First-principles data

PET-OMat-S (machine-learned potential) run on MgZn5Y4Mn2 (I4mm) (remark: doubtful: the cell and its end members may not have kept one structure) finished: energy of mixing from Mg3Y2Mn and Zn3Y2Mn in the P4/mmm structure = 2.389 meV/atom